Simulation summary

AlV$_{15}$B$_{16}$ [Pmm2] by r2SCAN meta-GGA -> density 5.56 g/cm³, energy above competing phases 31 meV/atom, cohesive energy 6.25 eV/atom, states at Fermi level 0.24 per eV per atom
Y$_{2}$CI$_{2}$ [P-3c1] by r2SCAN+rVV10 -> density 5.34 g/cm³, energy above competing phases 7 meV/atom, cohesive energy 5.06 eV/atom
KTh2O2Te2Cl [P4/nmm] by r2SCAN+rVV10 -> density 6.92 g/cm³, energy above competing phases 43 meV/atom, cohesive energy 5.90 eV/atom
ZnCu$_{16}$Sr$_{7}$O$_{24}$ [P1] by r2SCAN+U -> density 5.51 g/cm³, energy above competing phases 45 meV/atom